First-principles data

| formula | space group | theory | result |
|---|---|---|---|
| Tl2(HF2)2F | P-1 | r²SCAN | NN H–F separation 1.13 Å; NN Tl–F separation 2.09 Å |
| orthorhombic VCr2O6 | No. 60 | r2SCAN+U | NN V–O separation 1.76 Å; NN Cr–O separation 1.87 Å |
| monoclinic RuFe2I8 | No. 12 | r2SCAN+U+rVV10 | NN Fe–I separation 2.52 Å; NN Ru–I separation 2.71 Å |
| tetragonal ZnRuTi2 | No. 123 | r²SCAN | NN Ti–Ru separation 2.68 Å; NN Ti–Zn separation 2.68 Å |
| orthorhombic AgCsF5 | No. 71 | r²SCAN | NN Ag–F separation 1.91 Å; NN Cs–F separation 3.21 Å |
| LiYPd2P2 | P-3m1 | r²SCAN | NN Pd–P separation 2.41 Å; NN Li–Pd separation 2.64 Å; NN Y–P separation 2.95 Å |
| rhombohedral FrCrC2O6 | No. 148 | r2SCAN+U | NN C–O separation 1.28 Å; NN Cr–O separation 1.99 Å; NN Fr–O separation 3.10 Å |
| trigonal RhAgCsF6 | No. 149 | r²SCAN | NN Rh–F separation 1.93 Å; NN Ag–F separation 2.42 Å; NN Cs–F separation 2.99 Å |
| monoclinic V3InBa2O11 | No. 14 | r²SCAN | NN V–O separation 1.64 Å; NN In–O separation 2.07 Å; NN Ba–O separation 2.55 Å |
| orthorhombic BiAu10Ba | No. 47 | r²SCAN | d_NN(Au–Au) 2.77 Å; NN Au–Bi separation 3.13 Å; NN Ba–Au separation 3.37 Å |
| Tm2In | P63/mmc | r²SCAN | NN Tm–In separation 3.05 Å; d_NN(Tm–Tm) 3.31 Å |
| monoclinic C8H7KS2 | No. 14 | r2SCAN+rVV10 | NN C–H separation 1.08 Å; d_NN(C–C) 1.38 Å; NN C–S separation 1.69 Å; NN K–C separation 3.03 Å |